First-principles data

DFT-PBEsol predicts that Bi₂ScTiO₆ in R3 has a V/N of 12.7 Å3/atom.
DFT-PBEsol predicts that Sr2LaRuO6 in R-3 has a crystallographic density Dx of 5.841 g/cc, a mean nearest-neighbour (NN) spacing of 2.106 Å, a unit cell dimension a of 5.998 Å, a unit-cell parameter c of 13.99 Å and a mean Sr–neighbor distance (12 nearest neighbors) of 2.965 Å.
r2SCAN+D3(BJ) predicts that HfSnSe₂Te₂ in Pm has a density of electronic states g(E) within roughly 0.4 eV on either side of the Fermi level of 0.256 states/eV per atom.
DFT-HSE06 gives LuScTa₂O₈ in P2 a calculated largest Eg near the Fermi energy of 5.820 eV and a calculated energy gap between occupied and unoccupied states of 5.820 eV.
DFT-r2SCAN gives As incorporated on the Sn sublattice in SnC in Pnnm (doped with 25% arsenic) a density of electronic states g(E) within roughly 0.4 eV on either side of the Fermi level of 0.232 states/eV per atom.
MACE-MPA-0 (machine-learned potential) gives Sn₂Ge₂Te₃Se in Cm a bulk modulus B0 of 26 GPa.
DFT (LDA) predicts that LaSbTe in P4/nmm (remark: doubtful: it includes the strain energy of another functional's geometry) has a ΔHf of -1.28 eV per atom.
PET-OMAD-S (machine-learned potential) gives a neutral Zr vacancy defect in ZrNbCN in P4/mmm (+3.6% biaxial strain in the (001) plane of the ordered structure, 32-atom supercell, referenced to the pure elements) a formation energy of 4.71 eV.
DFT-PBE gives Ga incorporated on the Co sublattice (site 4 of 4) in FeCo₄Ni in P3m1 (doped with 25% gallium and biaxially strained by +1% in the (0001) plane) a density of electronic states g(E) within roughly 0.4 eV on either side of the Fermi level of 0.982 states/eV per atom, a spin polarisation in the vicinity of the Fermi level of -33.48 %, a total spin moment ms of the cell of 7.072 μ_B and a maximum site-projected spin moment of 2.325 μ_B.
PBE+D3(BJ) predicts that In2SeS in P63mc has a V/N of 27.7 Å3/atom.
revPBE+D3 gives a sheet of InAlSeTe (remark: doubtful) an IP of 4.75 eV.
SevenNet-0 (machine-learned potential) predicts that HfZrN2 in P4/mmm has a V/N of 12.0 Å3/atom.
WC predicts that Ga incorporated on the Si sublattice (site 1 of 4) in SiO₂ in P1 (substitution level 1/8) (remark: doubtful: it includes the strain energy of another functional's geometry) has a ΔE_sub of 5.32 eV.
DFT (LDA) gives Au substituting for Ag in AgAl3 in C2/m (1 in 9) (remark: doubtful) a density of electronic states g(E) within roughly 0.4 eV on either side of the Fermi level of 0.310 states/eV per atom.
DFT-PBEsol gives a (101̄0)-oriented surface of MoN in P6₃/mmc (9.8 Å thick layer) a density of electronic states g(E) within roughly 0.2 eV on either side of the Fermi level of 0.482 states/eV per atom.
DFT-PBE predicts that a (010)-oriented surface of GeSiO₄ in P2₁/c (8.7 Å thick layer) has an E_vac − E_CBM of 5.56 eV.